Simulation summary

* Zr12O23 [P1]: r²SCAN formation energy -3.66 eV per atom
* triclinic LiMg₁₁HgAu₅Al₆O₂₄ [P-1]: r2SCAN with independent particles and HSE06's gap, where absorption reaches 1 per μm optical absorption edge taken at α = 1 μm⁻¹ 2.50 eV
* rhombohedral HgP₄ [R-3m]: HSE06 n-type Fermi surface complexity factor N_v*K* from HSE06 9.8, HSE06 electron effective mass along the lightest direction 0.06 m_0, m_e* (HSE06, heaviest direction) 0.43 m_0, HSE06 minimum direct CB1–CB2 splitting near the CBM 0.73 eV, assured electron complexity factor (HSE06) 9.8, assured electron DOS mass m_de calculated with the HSE06 hybrid functional 0.39 m_0
* trigonal Sr₂H₂O [P-3m1]: HSE06 formation energy -1.41 eV per atom
* tetragonal Ag₂HgSnS₄ [I-42m]: r²SCAN net spin moment 0.00 Bohr magnetons per atom
* calcite-type GaBO3 [R-3c], temperature: 300: r²SCAN κ_L,c(300 K) from DFT (r2SCAN) + phonon BTE 17.53 W m-1 K-1
* orthorhombic AcTiO₃ [Pnma], (101) surface: r²SCAN work function Φ 2.26 eV
* brannerite cadmium metavanadate: r2SCAN+D4 formation energy -2.34 eV per atom
* cubic BAsO₃ [P2₁3]: r²SCAN atomic volume 22.4 Å³ per atom
* SmPt2B2C [I4/mmm]: r²SCAN (remark: 4f moments left out) net spin moment 0.00 Bohr magnetons per atom
* monoclinic PtTe₅ [P2₁/m]: r²SCAN net spin moment 0.00 Bohr magnetons per atom
* GaAlAs2 [I-42d], temperature: 300: Boltzmann equation in PET-MAD, on a structure that the potential relaxed and DFT didn't relative coherence contribution to the lattice thermal conductivity at 300 K (BTE, machine-learned potential) 0.70 %, four-phonon scattering rate normalized to the total rate for heat-carrying phonons at 300 K (BTE with MLP force constants) 11.1 %, Λ_50 at 300 K (phonon BTE, MLIP) 322.5 nm, lattice thermal conductivity along the a axis at 300 K from the Boltzmann transport equation with a machine learning interatomic potential 36.19 W m-1 K-1, lattice thermal conductivity along the b axis at 300 K from the Boltzmann transport equation with a machine-learning potential 36.19 W m-1 K-1, lattice contribution to the c-axis thermal conductivity at 300 K from Boltzmann transport theory with a machine learning potential (MLP) 34.83 W m-1 K-1 [lab value: Al0.5Ga0.5As (alloy, F-43m): thermal conductivity 11 W/(m K) (alloy)]
* Cs2CuCdGaS4 [Ima2]: r²SCAN atomic volume 26.3 Å³ per atom
* rhombohedral GaGe₂SbTe₆ [R3]: r2SCAN+rVV10 incompressibility 27 GPa
* tetragonal TiBi₄ [P4/mcc], (100) surface: r2SCAN+rVV10 E_surf 0.38 J/m^2
* tetragonal CaAg₂GeTe₄ [I-42m]: HSE06 formation energy -0.52 eV per atom